First-principles data

[RPBE] B_Si at the (111) twin boundary of MnP-type NiSi, one solute per 1.14 nm² of boundary area (remark: not checked against measurements): solute segregation energy to the energetically preferred site from a substitutional site in bulk NiSi (negative if bound) = -0.50 eV